Computed values

## NaPd2AlO6 (C2/m)
r2SCAN+rVV10 results
energy above the convex hull of competing phases: -7 meV/atom

## NaB2F7 (No. 7)
DFT (r2SCAN) results
energy above the convex hull of competing phases: 3 meV/atom